Calculated properties

BLYP run on SnSi4 (space group Cm), B incorporated on the Si sublattice (site 2 of 5), 1 in 24 (remark: doubtful: it includes the strain energy of another functional's geometry) finished: substitution energy = 0.8 eV
optPBE-vdW run on La2CuZnSi2 (space group P-6m2) finished: density of states within about 0.2 eV of the Fermi level = 0.848 states/eV per atom
DFT-r2SCAN run on Zr3ZnO (space group Cmcm) finished: density of states within about 0.2 eV of the Fermi level = 0.626 states/eV per atom
DFT-r2SCAN run on ScGeO (space group P4/nmm), Cl incorporated on the O sublattice, 1 in 8 finished: density of states within about 0.4 eV of the Fermi level = 0.199 states/eV per atom